Computed values

Crystal  Symmetry  Method  Remark  Highest zone-center phonon [cm⁻¹]
Ti-Li compound Ti2Li  No. 194  PET-OMat-S (machine-learned potential)  without LO-TO splitting  451